Simulation summary

When rhombohedral Fe6CoPt12 in R-3 is calculated with r2SCAN, the Fe 3d PDOS per atom integrated over occupied states is 6.5, the mean energy of the filled iron 3d states measured from the Fermi level is -3.70 eV, the Co 3d PDOS per atom integrated over occupied states is 7.6, the mean energy of the filled cobalt 3d states measured from the Fermi level is -2.54 eV, the Pt 5d PDOS per atom integrated over occupied states is 9.0 and the mean energy of the filled platinum 5d states measured from the Fermi level is -3.67 eV.

We ran r2SCAN on orthorhombic LaNiSi2 in Cmmm and found that its La 5d PDOS per atom integrated over occupied states is 2.4, its mean energy of the filled lanthanum 5d states measured from the Fermi level is -2.80 eV, its La 4f PDOS per atom integrated over occupied states is 0.2, its mean energy of the filled lanthanum 4f states measured from the Fermi level is -1.98 eV, its Ni 3d PDOS per atom integrated over occupied states is 8.9 and its mean energy of the filled nickel 3d states measured from the Fermi level is -2.45 eV.

We ran r2SCAN on monoclinic Sc2CoGe3 in Cm and found that its Sc 3d PDOS per atom integrated over occupied states is 1.9, its mean energy of the filled scandium 3d states measured from the Fermi level is -2.01 eV, its Co 3d PDOS per atom integrated over occupied states is 8.0, its mean energy of the filled cobalt 3d states measured from the Fermi level is -1.76 eV, its Ge 4s PDOS per atom integrated over occupied states is 1.4 and its mean energy of the filled germanium 4s states measured from the Fermi level is -8.97 eV.

We ran r2SCAN on monoclinic Sc2Mn4Al3C3 in C2/c and found that its Sc 3d PDOS per atom integrated over occupied states is 1.9, its mean energy of the filled scandium 3d states measured from the Fermi level is -2.62 eV, its Mn 3d PDOS per atom integrated over occupied states is 5.7, its mean energy of the filled manganese 3d states measured from the Fermi level is -2.78 eV, its Al 3p PDOS per atom integrated over occupied states is 2.5 and its mean energy of the filled aluminum 3p states measured from the Fermi level is -3.51 eV.